Computed values

- PtRh8(100) in #139, 8.1 Å film: r2SCAN vacuum work function 4.37 eV
- Ni2YSiP(100) in #107, 7.7 Å film: HSE06 (remark: doubtful: it includes the strain energy of another functional's geometry) surface energy per unit area 1.84 J/m2
- SrNiGeN in P4/nmm, (100) surface, 5.6 Å film: PET-OMat-S (machine-learned potential) surface energy per unit area 1.06 J/m2
- Zn3RuHf4(110) in #123, 6.9 Å film: r2SCAN calculated Eg 0.00 eV
- Cu2Ag4Fr2Te3S in #8: HSE06 (remark: doubtful: it relaxed to a cell whose proportions differ from the given one's by over 8%) excess enthalpy over a mechanical mixture of C2/m FrAg2CuTe2 and C2/m FrAg2CuS2 5.048 meV per atom
- Mo5V3N8 in #187, Ti atom occupying a vanadium lattice site (site 1 of 2), 16.7% Ti: v2-sregTM spin polarization ratio near the Fermi energy -4.08 %, total spin moment ms of the cell 1.362 μB, largest on-site spin moment 0.438 μB
- Y2NBi in #129: MACE-MPA-0 (machine-learned potential) (remark: without LO-TO splitting) highest-frequency Γ mode without LO–TO splitting 457 cm⁻¹
- Ag5Ca in #216, neutral Ag monovacancy (16-fold site), 24-atom cell, Ca-rich: vdW-DF2 (remark: doubtful: a label or description may not fit the structure that was computed) E_f 0.23 eV
- In7As2Sb5 in #12, Ge atom occupying an As lattice site, 1 in 6: r2SCAN near-Fermi-level density of states (DOS, window half-width ≈ 0.4 eV) 0.517 states/eV per atom
- SnSi3 in #6, Sb atom occupying a Sn lattice site (site 3 of 3), 1 in 6: HSE06 substitution energy E_sub 0.32 eV
- ZnCdMgS3 in #44: r2SCAN volume per atom 22.4 Å3/atom
- MgH2OCl2(001) in #62, 11.3 Å film: HSE06 surface energy per unit area 0.89 J/m2
- Cu3Ni3Co in #44: r2SCAN near-Fermi-level density of states (DOS, window half-width ≈ 0.4 eV) 0.942 states/eV per atom, spin polarization ratio near the Fermi energy -55.43 %, largest on-site spin moment 1.927 μB
- Sn3TeSe8, isolated sheet: rVV10 ionization potential (IP) 5.69 eV
- Ga3InAsSb3(010) in #8, 11.0 Å film: HSE06 calculated Eg 0.00 eV
- La8Sb4AsS3 in #12: r2SCAN bulk elastic modulus 64 GPa
- Zr3Ba2O8 in #12, neutral Li interstitial, 26-atom cell: DD-r2SCANH calculated largest spacing between adjacent energy levels near the Fermi level 5.592 eV, calculated HOMO-LUMO gap 0.000 eV
- BiCa(110) in #123, 7.9 Å film: HSE06 calculated Eg 0.00 eV
- BiGaNi5 in #123, In atom occupying a Bi lattice site, 1 in 4: r2SCAN+SOC near-Fermi-level density of states (DOS, window half-width ≈ 0.4 eV) 0.781 states/eV per atom
- Co2Mo(10-10) in #194, 8.0 Å film: r2SCAN (remark: doubtful) surface energy per unit area 2.12 J/m2
- PtY2 in #62, Zn atom occupying a Pt lattice site, 1 in 8: MACE-MPA-0 (machine-learned potential) substitution energy E_sub 2.15 eV
- PdTeI2 in #11: TM (remark: doubtful: it includes the strain energy of another functional's geometry) heat of formation -0.41 eV atom⁻¹
- Al7Ni in #225: r2SCAN+rVV10 (remark: doubtful) near-Fermi-level density of states (DOS, window half-width ≈ 0.4 eV) 0.442 states/eV per atom
- InAgAuCa(110) in #216, 9.8 Å film: HSE06 calculated Eg 0.00 eV
- ZnMgSi2O6(001) in #15, 9.9 Å film: HISS calculated minimum direct band gap 5.330 eV
- CoNa4O4 in #2, neutral Na monovacancy (site 3 of 4), 36-atom cell, from the pure elements: N12 (remark: not the ground state; doubtful: it includes the strain energy of another functional's geometry) E_f 2.25 eV
- SnFeMnTa(110) in #216, 6.4 Å film: r2SCAN+rVV10 vacuum work function 4.67 eV
- WMoS3Se in Pmn21, sheet, 2 layers: r2SCAN+D3(BJ) (remark: doubtful) ionization potential (IP) 5.83 eV
- Y2LuScO6 in P-6m2, (11-20) surface, 3.6 Å film: HSEsol+SOC ionization potential (IP) 6.34 eV
- GaLa2Te(001) in #63, 13.1 Å film: r2SCAN surface energy per unit area 0.86 J/m2
- SrSiV2O8 in #147: r2SCAN calculated minimum direct band gap 3.356 eV
- Sr2Au3Al6 in P-62m, (10-10) surface, 6.9 Å film: r2SCAN+SOC vacuum work function 3.42 eV